Ta2NiSe5 [Cmcm] was studied in r2SCAN + SOC (remark: The undoped crystal's own electrons and holes change the coefficient by 10 μV/K or more up to 10²⁰ per cm³ at 300 K, up to 10²¹ at 600 K and up to 10²¹ at 900 K, and the second set's often at heavier doping and lower temperature too. Those values, of which some even have their sign reversed, hang on the overlap, and on giving electrons and holes the same relaxation time. r2SCAN can close a real gap. HSE06 gives these bands no gap), where its undoped conductivity over relaxation time (a, 300 K) equals 50 ×10¹⁸ per Ω m s, its undoped conductivity over relaxation time (a, 600 K) equals 73 ×10¹⁸ per Ω m s, its undoped conductivity over relaxation time (a, 900 K) equals 92 ×10¹⁸ per Ω m s, its undoped conductivity over relaxation time (b, 300 K) equals 1.8 ×10¹⁸ per Ω m s, its undoped conductivity over relaxation time (b, 600 K) equals 1.7 ×10¹⁸ per Ω m s and its undoped conductivity over relaxation time (b, 900 K) equals 1.7 ×10¹⁸ per Ω m s. Within DFT (r2SCAN), magnesium tin fluoride (MgSnF₆) [R3̄] (at T = 600 K) is found to have a lattice thermal conductivity (a) of 2.7 W/(m K), a lattice thermal conductivity (b) of 2.7 W/(m K) and a lattice thermal conductivity (c) of 3.7 W/(m K). Within DFT (r2SCAN), rubidium gadolinium fluoride (RbGd₃F₁₀) [P6₃mc] is found to have a rms displacement at 298 K (Rb, c) of 0.158 Å, a rms displacement at 298 K (Rb, perpendicular to c) of 0.131 Å, a rms displacement at 298 K (Gd, c) of 0.072 Å, a rms displacement at 298 K (Gd, perpendicular to c) of 0.073 Å, a rms displacement at 298 K (F, c) of 0.112 Å and a rms displacement at 298 K (F, perpendicular to c) of 0.114 Å. Within DFT (r2SCAN), barite-type CsClO₄ is found to have a strongest infrared line of 1079 cm-1, a strongest infrared line's intensity of 657 km/mol, a total infrared intensity of 2111 km/mol and a highest polar longitudinal frequency of 1184 cm-1. gamma-B was studied in DFT (r2SCAN), where its mean linear thermal expansion (1300 K) equals 9.0 ppm/K. Within DFT (r2SCAN), thulium uranium oxide (Tm₆UO₁₂) [R3̄] (at T = 600 K) is found to have a median free path (heat carriers) of 27 nm, a median speed (heat carriers) of 2.6 km/s and a median lifetime (heat carriers) of 8.4 ps. Within r2SCAN + SOC, holes in barium bismuth indium oxide (Ba₂BiInO₆) [Fm3̄m] (remark: The undoped crystal's own electrons and holes change the coefficient by 10 μV/K or more up to 10¹⁹ per cm³ at 300 K, up to 10²⁰ at 600 K and up to 10²¹ at 900 K, and the second set's often at heavier doping and lower temperature too. Those values, of which some even have their sign reversed, hang on the gap, and on giving electrons and holes the same relaxation time. r2SCAN usually makes a gap too narrow. HSE06 gives these bands a gap of 0.89 eV) is found to have a Seebeck coefficient at 900 K (doping 1e+18 per cm³) of -73 μV/K, a Seebeck coefficient at 900 K (doping 1e+19 per cm³) of -66 μV/K, a Seebeck coefficient at 900 K (doping 1e+20 per cm³) of 35 μV/K and a Seebeck coefficient at 900 K (doping 1e+21 per cm³) of 252 μV/K. CB electrons in magnesium zinc tin oxide (MgZnSnO₄) [Imma] was studied in r2SCAN + SOC, where its Seebeck coefficient at 600 K (doping 1e+18 per cm³) equals -421 μV/K, its Seebeck coefficient at 600 K (doping 1e+19 per cm³) equals -229 μV/K and its Seebeck coefficient at 600 K (doping 1e+20 per cm³) equals -79 μV/K. Within DFT (r2SCAN), CuInGeS4 [I-4] (remark: signs depend on the cell's orientation) is found to have a Pockels coefficient (r51) of -3.68 pm/V, a Pockels coefficient (r13) of -3.46 pm/V, a Pockels coefficient (r41) of -3.24 pm/V and a Pockels coefficient (r63) of -2.96 pm/V. rhodium silicide (RhSi) [P2₁/c] was studied in HSE06 + SOC, where its undoped conductivity over relaxation time (best conducting, 300 K) equals 33 ×10¹⁸ per Ω m s, its undoped conductivity over relaxation time (best conducting, 600 K) equals 36 ×10¹⁸ per Ω m s, its undoped conductivity over relaxation time (best conducting, 900 K) equals 42 ×10¹⁸ per Ω m s, its undoped conductivity over relaxation time (second, 300 K) equals 25 ×10¹⁸ per Ω m s, its undoped conductivity over relaxation time (second, 600 K) equals 25 ×10¹⁸ per Ω m s and its undoped conductivity over relaxation time (second, 900 K) equals 27 ×10¹⁸ per Ω m s. The lanthanum 3d5/2 core state in La₂O₂Te [I4/mmm] was studied in hybrid DFT (HSE06), where its binding energy from the valence band top equals 828.10 eV. Within DFT (r2SCAN), α-Ca(BH4)2 [Fddd] is found to have a powder d of 0.00 pm/V and a largest d with pump and harmonic polarised alike of 0.00 pm/V. Within r2SCAN and r2SCAN+rVV10, cinnabar-type HgSe [P3221] (remark: signs depend on the cell's orientation) is found to have an electrons' part of the Pockels coefficient (r11) of 1.51 pm/V and an electrons' part of the Pockels coefficient (r41) of 0.00 pm/V. Holes in As₂S₅ [C2/c] was studied in HSE06 + SOC, where its highest power factor over relaxation time (300 K) equals 13 ×10¹⁰ W/(m K² s), its highest power factor over relaxation time (600 K) equals 30 ×10¹⁰ W/(m K² s) and its highest power factor over relaxation time (900 K) equals 45 ×10¹⁰ W/(m K² s). Within r2SCAN+rVV10, Sr₃Ge₂P₄ [P2₁/c] (at T = 600 K) is found to have a cubic forces at classical thermal displacements percent of harmonic of 26, a four phonon percent of heat carrying phonons scattering of 8 and a tunnelling percent of conductivity of 14. Ca₂CrSbO₆ [P2₁/m] was studied in r2SCAN+U, where its vibrational free energy (50 K) equals 67 meV/atom, its vibrational free energy (100 K) equals 66 meV/atom, its vibrational free energy (200 K) equals 58 meV/atom, its vibrational free energy (298 K) equals 44 meV/atom, its vibrational free energy (600 K) equals -38 meV/atom and its vibrational free energy (1000 K) equals -202 meV/atom.